{"formula": "aqueous-phase [Mn(NH3)3(H2O)3]2+", "case": "high-spin octahedral, S = 5/2", "xc": "ωB97M-V/SMD//B3LYP-D4 with no outer waters", "IAO charge on Mn [e]": 1.44, "average IAO charge per NH3 ligand [e]": 0.12, "average net charge per water ligand from IAO population analysis [e]": 0.07, "most positive H atomic charge (IAO) [e]": 0.429, "atomic spin population of manganese": 4.81}
{"formula": "aqueous [MnCl2(H2O)4]⁺", "case": "octahedral, quintet", "xc": "ωB97M-V/SMD//B3LYP-D4 with no outer waters", "IAO charge on Mn [e]": 1.57, "average Cl ligand charge (IAO) [e]": -0.54, "average net charge per water ligand from IAO population analysis [e]": 0.13, "most positive H atomic charge (IAO) [e]": 0.442, "atomic spin population of manganese": 3.96}